DFT results

## LiAg$_3$Ge$_2$O$_6$ in P2$_1$
PBEsol+D3(BJ) results
remark: doubtful: it includes the strain energy of another functional's geometry
energy of mixing from Ag2GeO3 and Li2GeO3 in the P212121 structure: 0.117 meV/atom